{"compound": "CaCoTe2O8", "space_group": "Cmmm", "system": "(111) surface, ending in half a plane of CoO2 over O, from the bulk band edges", "method": "r²SCAN+U", "electron affinity [eV]": 5.18}
{"compound": "Al4RhLa2Ge2(101) surface", "space_group": "I4/mmm, tetragonal", "system": "Al termination above Ge", "method": "DFT-r2SCAN", "vacuum work function [eV]": 3.62}
{"compound": "SmKF4(102) surface", "space_group": "Pnma, orthorhombic", "system": "F termination above KF, from the bulk band edges", "method": "DFT-r2SCAN", "remark": "4f levels left out", "ionization energy [eV]": 7.88}
{"compound": "Sn0.37Hf0.63Se2", "space_group": "P-3m1, trigonal", "system": "chemically disordered alloy", "method": "r²SCAN+rVV10", "formation energy per atom [eV/atom]": -1.10}
{"compound": "Au3La3Sb4(110) surface", "space_group": "I-43d, cubic", "system": "half a layer of Sb termination above LaAu, from the bulk band edges", "method": "DFT-HSE06", "electron affinity [eV]": 4.02}
{"compound": "AgAsF7(011) surface", "space_group": "Pnma, orthorhombic", "system": "F termination above F, from the bulk band edges", "method": "DFT-r2SCAN", "electron affinity [eV]": 8.68}
{"compound": "BeAs2", "space_group": "C2/c, monoclinic", "system": "Si atom occupying an As lattice site (Si_{As}), 8f position, fractional coordinates 0.24, 0.31, 0.25, synthesis conditions most favouring the defect", "method": "r²SCAN with HSE06 band edges", "formation energy E_f of the defect with charge 0 for a Fermi level at the top of the valence band [eV]": 1.55, "formation energy E_f of the defect with charge -1 for a Fermi level at the top of the valence band [eV]": 1.58}
{"compound": "wurtzite gallium mononitride", "space_group": "P63mc, hexagonal", "system": "F atom occupying a N lattice site (F_{N})", "method": "DFT-HSE06", "remark": "shallow levels aren't counted", "most positive stable net charge [e]": 2, "lowest stable net charge [e]": 0}
{"compound": "indium orthovanadate-I(110) surface", "system": "O termination above O and In", "method": "DFT-r2SCAN", "azimuthally averaged tensile surface stress [N/m]": 1.9}
{"compound": "C13H8AgF3N2O3S2", "space_group": "P-1, triclinic", "system": "missing H atom (v_{H}), Wyck. 2i, x/a = 0.47, y/b = 0.64, z/c = 0.51", "method": "r²SCAN+rVV10 with HSE06 band edges", "no-phonon line energy for hole trapping by the defect in charge state -1 [eV]": 2.34, "lattice reorganization energy λ (h⁺ capture, initial q = -1) [eV]": 0.75, "average phonon energy ⟨ħω⟩ for hole trapping at a defect of charge -1 [meV]": 63, "classical barrier ΔEb for non-radiative hole capture in the -1 charge state [eV]": 0.85, "emission peak energy for radiative hole capture in charge state -1 [eV]": 1.60, "PL FWHM (300 K, hole capture, initial charge -1) [eV]": 0.56}
{"compound": "ZnIn2SnP4", "space_group": "I-42m", "system": "Li on Zn's site", "method": "DFT-HSE06", "acceptor ionization energy (0/-1) [eV]": 0.03, "acceptor level (0/-1) below Ec [eV]": 1.42}
{"compound": "Bi2Mg2Ca", "space_group": "P-3m1, trigonal", "system": "Al atom occupying a Mg lattice site (Al_{Mg})", "method": "r²SCAN+rVV10 with HSE06 band edges", "donor level (+1/0) above Ev [eV]": 0.91, "donor ionization energy (+1/0) [eV]": 0.20, "acceptor ionization energy (0/-1) [eV]": 0.94, "acceptor level (0/-1) below Ec [eV]": 0.18}
{"compound": "Ga2CuRh(001) surface", "space_group": "Cmme, orthorhombic", "system": "2 Cu termination above Ga and, on the other side, Ga termination above Rh", "method": "DFT-r2SCAN", "average surface formation energy [J m⁻²]": 1.60, "mean surface stress (fxx + fyy)/2 (tension positive) [N/m]": 2.0}
{"compound": "CdCu2GeSeS3", "space_group": "Cm, monoclinic", "system": "excess electron self-trapped as a small polaron", "method": "DFT-r2SCAN", "remark": "no self-trapped carrier was found", "E_trap [eV]": 0.00}
{"compound": "NaGaO2", "space_group": "Pna21", "system": "Ga on Na's site", "method": "r²SCAN with HSE06 band edges", "remark": "further charges may be stable", "PL FWHM (300 K, hole capture, initial charge +1) [eV]": 0.56}
{"compound": "K2SnN6H12", "space_group": "R-3, rhombohedral", "method": "r²SCAN with HSE06 band edges", "remark": "only lower bounds", "p-type doping limit above the VBM [eV]": 2.27, "n-type Fermi-level limit below the conduction band edge [eV]": -0.34}
{"compound": "Cd3Mg2Se5", "space_group": "I-4m2, tetragonal", "system": "missing Se atom (v_{Se}), Wyckoff position 2c at (0, 0.5, 0.25), growth conditions giving the defect its lowest formation energy", "method": "r²SCAN+rVV10 with HSE06 band edges", "formation energy E_f of the defect with charge +2 for a Fermi level at the top of the valence band [eV]": -0.64, "formation energy E_f of the defect with charge 0 for a Fermi level at the top of the valence band [eV]": 1.46, "formation energy E_f of the defect with charge -1 for a Fermi level at the top of the valence band [eV]": 3.89, "formation energy E_f of the defect with charge -2 for a Fermi level at the top of the valence band [eV]": 6.44}
{"compound": "praseodymium oxytelluride", "space_group": "I4/mmm, tetragonal", "system": "F atom occupying an O lattice site (F_{O})", "method": "DFT-HSE06", "remark": "4f levels left out", "donor level (+1/0) above Ev [eV]": 2.29, "donor ionization energy (+1/0) [eV]": 0.07}
{"compound": "Sr4SbAsO", "space_group": "I4mm, tetragonal", "system": "As antisite on the O site (As_{O}), optimal growth conditions for forming the defect", "method": "r²SCAN+rVV10 with HSE06 band edges", "defect formation enthalpy with the Fermi energy at midgap [eV]": 2.76}
{"compound": "zircon (ZrSiO4)", "system": "F-N pair (F_{O}–N_{O})", "method": "DFT-HSE06", "remark": "the host may rearrange around F_O–N_O(-2); the host may rearrange around F_O(-1)", "binding energy Eb (F_{O}⁻¹ + N_{O}⁻¹ -> (F_{O}–N_{O})⁻², positive means attraction) [eV]": -0.19}
{"compound": "LuTlTe2", "space_group": "R-3m, rhombohedral", "system": "Tl interstitial (Tl_{i})", "method": "r²SCAN+rVV10 with HSE06 band edges", "donor level (+1/0) above Ev [eV]": 0.77, "donor ionization energy (+1/0) [eV]": 0.19}
{"compound": "CuSeO4·5H2O(011) surface", "space_group": "P-1, triclinic", "system": "O (out of OH2) termination above 2 H (out of OH2) and H, from the bulk band edges", "method": "DFT-HSE06", "ionization energy [eV]": 8.25}
{"compound": "C2H3KS3(001) surface", "space_group": "P21/c, monoclinic", "system": "H termination above S, from the bulk band edges", "method": "r²SCAN+rVV10", "ionization energy [eV]": 5.29}
{"compound": "SnYF7", "space_group": "P21/c, monoclinic", "system": "F interstitial (F_{i})", "method": "r²SCAN with HSE06 band edges", "donor level (+1/0) above Ev [eV]": 1.06, "donor ionization energy (+1/0) [eV]": 6.61, "acceptor ionization energy (0/-1) [eV]": 2.17, "acceptor level (0/-1) below Ec [eV]": 5.49}